Simulation summary

Task: estimate the GGA-PBE result for BaCa2Sb2 (space group Cmc21).
Answer: volume 36.9 Å^3/atom

Task: estimate the GGA-PBE result for NbTaAgNaO$_{6}$ (space group R3).
Answer: conduction-band effective mass 1.99 m_0

Task: estimate the PET-OMat-S+D3(BJ) (machine-learned potential) result for Mg5SeTe4 (space group I-4).
Answer: softest optical mode frequency at q = 0 (negative if unstable) 54.58 cm^-1

Q: What does RPBE give for CoNiCuAl (space group F-43m) (remark: not the ground state)?
A: The net magnetization is 0.33 μB/atom.

Task: estimate the GGA-PBEsol result for ZnHg$_{4}$CdS$_{6}$ (space group Cm).
Answer: softest optical mode frequency at q = 0 (negative if unstable) 25.79 cm^-1

Q: What does DFT-LDA give for NiMoSi (space group F$\bar{4}$3m)?
A: The net magnetization is 0.35 μB/atom.

Task: estimate the HSE06@PBE result for Ag$_{5}$LaBa$_{2}$S$_{6}$ (space group C2/m) (under biaxial strain of +1.2% in the (001) plane).
Answer: theoretical minimum vertical band gap 2.633 eV

Task: estimate the GGA-PBE result for an ultrathin sheet of SnO.
Answer: ionization potential (IP) 5.33 eV

Task: estimate the GGA-PBEsol result for Ba3WS6 (space group Fm-3m).
Answer: volume 28.0 Å^3/atom

Task: estimate the GGA-PBEsol result for wurtzite ZnSe (under biaxial strain of +0.75% in the (0001) plane).
Answer: (0001) out-of-plane strain -0.447 %

Q: What does HSE06@PBE give for NbGaPb$_{2}$O$_{6}$ (space group P4/mmm) (biaxially strained by +1% in the (100) plane, cell otherwise fixed)?
A: The theoretical energy gap is 2.82 eV.

Task: estimate the EAM (force field) result for NiPd (space group C2/m).
Answer: bulk modulus B 155 GPa

Task: estimate the GGA-PBE result for WZ AlAs (same cell size and shape as GaAs).
Answer: Debye temperature from elastic constants 377.2 K
As measured, unstrained AlAs (cubic, F-43m) has a Debye temperature of 417 K (300 K).

Q: What does r2SCAN+SOC give for InGaCdO4 (space group R3m)?
A: The conduction-band effective mass is 0.18 m_0.

Q: What does HSE give for GeSc$_{2}$SeTe$_{3}$ (space group Imm2) (biaxially strained by +4.5% in the (100) plane, cell otherwise fixed)?
A: The theoretical minimum vertical band gap is 1.363 eV.

Q: What does r²SCAN give for PtScSb (space group F$\bar{4}$3m) (same cell size and shape as ScNiSb)?
A: The bulk modulus B is 219 GPa.